{"compound": "isolated aluminum adatom on Ru(0001) at full hydrogen coverage of the fcc hollows", "method": "r2SCAN+rVV10", "shortest distance to an H atom at the most stable adsorption site [Å]": 1.96, "perpendicular height over the clean surface's highest atom, in the most favorable site [Å]": 1.06, "Bader partial charge at the energetically preferred site [e]": 1.29, "size of the adatom's Hirshfeld spin moment at its lowest-energy binding site [μ_B]": 0.47}